DFT results

Crystal & System & Theory & Remark & Clamped-ion permittivity ε_∞,a & bb component of the electronic dielectric tensor & High-frequency dielectric constant along c \\
\hline
anatase TiO₂ supercell of 16 formula units with 2 Ti replaced by Dy and 1 O vacancy & lowest arrangement found, stress-free, space group P1, the ideal anatase cell's axes a ≤ b & PBEsol on r²SCAN+rVV10 geometries & this method missed its lab check; the anatase cell is probably only metastable & 6.15 & 5.87 & 5.60 \\
anatase-phase TiO₂ with 2 Ti replaced by Al and 2 O replaced by F in a cell of 8 formula units & lowest arrangement found, stress-free, space group P2221, the ideal anatase cell's axes a ≤ b & DFT-PBEsol & the same calculation in PBEsol on the r2SCAN+rVV10 structure missed its lab check & 5.70 & 5.70 & 4.74 \\
rutile cell of 8 TiO₂ formula units with 2 Ti replaced with Zn and 2 O atoms removed & lowest arrangement found, stress-free, space group P1, the ideal rutile cell's axes a ≤ b & DFT (LDA) & the same calculation in PBEsol on the r2SCAN+rVV10 structure missed its lab check; the rutile cell is probably only metastable & 5.74 & 5.71 & 6.20 \\
rutile TiO2 with 2 Al for Ti and 1 Mo for Ti in 8 formula units & lowest arrangement found, stress-free, space group Imm2, the ideal rutile cell's axes a ≤ b & DFT (LDA) & the same calculation in PBEsol on the r2SCAN+rVV10 structure missed its lab check & 6.25 & 6.25 & 7.09 \\
(N, H) co-doped anatase TiO₂ (1 N_O + 1 H_i in 16 f.u.) & lowest arrangement found, stress-free, space group Pm, the ideal anatase cell's axes a ≤ b & PBEsol on r²SCAN+rVV10 geometries & this method missed its lab check & 6.91 & 7.00 & 6.31 \\
perovskite CaTiO3 with 6 La for Ca and 6 Al for Ti in 8 formula units & one quasi-random cell, stress-free, space group Amm2, pseudocubic axes a ≤ b ≤ c & DFT (LDA) & the same calculation in PBEsol on the r2SCAN+rVV10 structure missed its lab check & 5.00 & 4.96 & 4.96 \\
rutile TiO2 with 1 Mg for Ti and 2 Ta for Ti in 8 formula units & lowest arrangement found, stress-free, space group Imm2, the ideal rutile cell's axes a ≤ b & DFT (LDA) & the same calculation in PBEsol on the r2SCAN+rVV10 structure missed its lab check & 6.41 & 6.41 & 7.22 \\
Ruddlesden–Popper (RP) compound Sr₂ZrO₄ & (001) film at 0% biaxial strain, space group P42/ncm, the ideal Ruddlesden-Popper cell's axes a ≤ b & DFT-PBEsol & the same calculation in PBEsol on the r2SCAN+rVV10 structure missed its lab check & 4.22 & 4.22 & 4.17 \\
TiO₂:Sc (rutile, 2 Sc_Ti + 1 V_O in 8 f.u.) & lowest arrangement found, (110) film at +2% biaxial strain, space group Imm2, the ideal rutile cell's axes a ≤ b & PBEsol on r²SCAN+rVV10 geometries & this method missed its lab check; for one orientation of the dopants & 5.95 & 5.95 & 6.60 \\
(001)-oriented SrTiO₃/BaTiO₃ perovskite superlattice & 1 and 1 cation planes in turn, stress-free, space group Cm, pseudocubic axes a ≤ b & DFT (LDA) & the same calculation in PBEsol on the r2SCAN+rVV10 structure missed its lab check & 6.30 & 6.30 & 6.37 \\
perovskite SrHfO3 with 4 Ba for Sr in 8 formula units & one quasi-random cell, stress-free, space group Pmm2, pseudocubic axes a ≤ b ≤ c & DFT (LDA) & the same calculation in PBEsol on the r2SCAN+rVV10 structure missed its lab check & 4.59 & 4.59 & 4.67 \\
perovskite SrHfO3 with 6 Ca for Sr in 8 formula units & one quasi-random cell, stress-free, space group P21/m, pseudocubic axes a ≤ b ≤ c & DFT-PBEsol & the same calculation in PBEsol on the r2SCAN+rVV10 structure missed its lab check & 4.40 & 4.45 & 4.48 \\